Q: What does r2SCAN on HSE06 geometries give for a complex of Ge on the Al site and an interstitial H atom (Ge_Al–H_i) in wurtzite AlN (charge +1, spin 1/2, about Cs symmetry, nucleus: Al with 4 N at 1.88 to 1.90 Å, 3.96 Å from the atom with the most spin) (remark: this charge is never the stable one; the isotropic part lacks core polarization)?
A: The isotropic hyperfine parameter a for ²⁷Al is 30.7 MHz and the ²⁷Al anisotropic hyperfine constant b (A∥ = a + 2b) is 2.94 MHz.

Q: What does HSE give for Ga on Al's site next to Mg on Al's site in θ-Al2O3 [C2/m] (charge +1, spin 1, on the Al site with 4 O at a mean 1.77 Å and the Al site with 6 O at a mean 1.93 Å, about C1 symmetry, nucleus: Al with 4 O at 1.73 to 1.83 Å, 3.56 Å from the atom with the most spin) (remark: the isotropic part lacks core polarization)?
A: The isotropic hyperfine parameter a for ²⁷Al is -11.2 MHz and the ²⁷Al anisotropic hyperfine constant b (A∥ = a + 2b) is 0.62 MHz.